First-principles data

* Si (001) (2×1 phase, H-capped elsewhere), band of the antisymmetric Si-H stretch of SiH2 bonded to Cl and Sn (one mode per cell) at the reacting site after the step SiH2Cl2(g) → SiH2Cl* + Cl* (at the two atoms of one dimer (bare Si and bare Sn)), 2.4 nm² cell: r2SCAN+rVV10 (remark: not checked against measurements; this method's intensities are noisy on Si and Ge, and weak ones by twofold or more; the product may have lower forms) IR intensity per cell from the dynamic dipole normal to the surface 9.8 km/mol